According to r²SCAN, a Ga atom (bonded to 4 O; 3.16 Å from the defect) at an O vacancy holding one H (charge +1; as H on metal; the missing O was bonded to 1 In, 1 Ga and 1 Zn; nearest metals Ga at 2.0 Å, Zn at 2.0 Å, In at 2.2 Å, In at 3.2 Å and In at 3.3 Å) in amorphous indium gallium zinc oxide with an atomic ratio of In:Ga:Zn = 4:2:3 (remark: such values missed their lab check; a learned potential made the glass; includes a lasting rearrangement of the glass) has a C_Q (e²qQ/h) of ⁷¹Ga of -6.3 MHz and an EFG asymmetry parameter η of 0.32.
According to HSE06 on r2SCAN geometries, a Zn atom (bonded to 4 O; 3.89 Å from the defect) at an O vacancy holding one H (charge +1; as H on metal; the missing O was bonded to 1 In and 2 Zn; nearest metals Zn at 1.8 Å, In at 2.0 Å, Zn at 3.0 Å, Zn at 3.1 Å and Ga at 3.1 Å) in amorphous indium gallium zinc oxide with an atomic ratio of In:Ga:Zn = 1:1:4 (remark: such values missed their lab check; a learned potential made the glass) has a ⁶⁷Zn C_Q of 22.3 MHz.
At the r2SCAN molecular dynamics level, the recoil ejection of Si(NH2) from the surface of β-Si3N4(10-10) with 4.5 NH2 and 4.5 NH per nm² (kick along the outward normal to the group Si(NH2) as a whole, which has 3 Si-N bonds to the surface and whose Si lies 2.23 Å below the highest atom, 1.32 nm² cell at 0 K, one trajectory after a recoil of 18.95 eV) shows a perpendicular kinetic energy E$_⊥$ of Si(NH$_2$) at 65.93 fs of 3.00 eV, a perpendicular kinetic energy E$_⊥$ of Si(NH$_2$) at 79.98 fs of 2.40 eV and a perpendicular kinetic energy E$_⊥$ of Si(NH$_2$) at 96.18 fs of 2.11 eV.
According to transition-state theory on rev-vdW-DF2//r2SCAN+rVV10, the reaction [CH3O3S]* + Hf(NMe2)4 → NMe2* + [CH3O3S]Hf(NMe2)3* (Hf(NMe2)4 = tetrakis(dimethylamido)hafnium) at a full inhibitor layer of methanesulfonic acid (bound by MeSO3H + OH* → CH3SO3* + H2O; 4.2 per nm²), less one molecule per cell, on a-HfO$_2$ with an OH site density of 6.7 sites/nm² (1.19 nm² cell, gas at 10 Pa) (remark: not checked against measurements; from a constrained structure, not a true saddle; in the adsorbed product the ligand only bridges to the surface; one patch of a glass that a learned potential made; the product can fall back, so it assumes a further step that takes 1 s; the reference layer relaxed to a lower form; with estimated vibrations) has a log10(r$_{net}$ / s⁻¹) per site at 150 °C, competing reactions neglected of -19.0, a log10(r$_{net}$ / s⁻¹) per site at 250 °C, competing reactions neglected of -19.3 and a log10(r$_{net}$ / s⁻¹) per site at 350 °C, competing reactions neglected of -19.6.
At the transition-state theory on r2SCAN+rVV10 level, the reaction O-H* + HfCl4 → O-HfCl3* + HCl at a full inhibitor layer of trimethoxy(phenyl)silane (bound by SiPh(OMe)3 + H* → SiC8H11O2* + CH4O; 2.1 per nm²), less one molecule per cell, on a-SiO$_2$ with an OH site density of 4.1 sites/nm² (1.45 nm² cell, gas at 10 Pa) (remark: not checked against measurements; one patch of a glass that a learned potential made; the reference layer relaxed to a lower form; the slab has a lower form; with estimated vibrations) shows a base-10 logarithm of the product desorption rate constant in s⁻¹ at 250 °C of 12.0 and a log10 of the reaction probability per surface collision at 250 °C of 0.0.
At the GGA-PBEsol level, 1/4 ML Cl on Cu(111) (remark: the added element's arrangement is assumed) shows an electron work function of 5.19 eV.
At the r2SCAN-D4//PBE0-D3(BJ) level, the gas-phase reaction GeH2F2 → GeH2F + F shows a bond dissociation enthalpy, ΔH_298 of 531.2 kJ mol⁻¹.
At the r²SCAN level, an O atom (bonded to 2 In and 1 Zn; 3.39 Å from the defect) at interstitial H (charge +1; as a hydroxyl; nearest metals In at 2.6 Å, In at 2.7 Å, Zn at 2.7 Å, Zn at 2.8 Å and Zn at 3.0 Å) in amorphous indium gallium zinc oxide with an atomic ratio of In:Ga:Zn = 2:1:2 (remark: not checked against measurements; a learned potential made the glass; without the cell's charged background, about 0.2 eV higher per unit of positive charge; with the core hole its sign may differ) shows an O 1s binding energy shift in the initial-state approximation, relative to the O mean in the pristine film of -0.42 eV and an O 1s BE shift (initial state only, same atom, defective minus pristine) of -0.04 eV.
At the GGA-PBEsol level, the band of the scissor of SiH2 bonded to Si (mixed with the scissor of SiH2 bonded to Ge and Si; one mode per cell) at the reacting site after the step Si2H6(g) → Si2H5* + H* (at the two atoms of one dimer (bare Si and bare Ge)) on Si(001)-2×1 surface without adsorbates (2.4 nm² cell) (remark: not checked against measurements; the product may have lower forms; rough, from few k-points) shows an in-plane IR intensity per cell (x + y) of 170 km/mol.
At the RPBE ΔSCF on r2SCAN+rVV10 geometries level, a Cl atom (bonded to Hf, and to Ni of the surface; one of 2 alike) of intact adsorbed HfCl4 on bare NiSi(010), in the setting Pnma, whose b is the shortest axis (coverage 0.89 per nm²) (remark: its lab check passed, but had no case like this; the thin slab distorts; the surface is metastable, as it has a lower form) shows a Cl 2p3/2 BE (vs. E$_F$, one-point calibration to experiment) of 198.97 eV.
According to ωB97M-V//ωB97X-D3(BJ), gaseous IF2 (name: iodine difluoride) has an I(5p) character of the hole left by vertical ionisation of 77 %, a F(2p) character of the hole left by vertical ionisation of 22 % and an rms radius of the orbital vacated by ionization without geometry relaxation of 1.5 Å.
According to PBEsol ΔSCF on r2SCAN+rVV10 geometries, an F atom (bonded to C; one of 3 alike) of intact adsorbed CF3COOH on Mo(110) surface with a 1/2 ML (2×1) oxygen overlayer in threefold sites (coverage 0.89 per nm²) (remark: not checked against measurements; at best metastable, as a reacted form is lower) has a F 1s BE shift (after adding the work function of the surface without adsorbates, reference: F attached to C in CF$_3$COOH vapor) of -1.24 eV.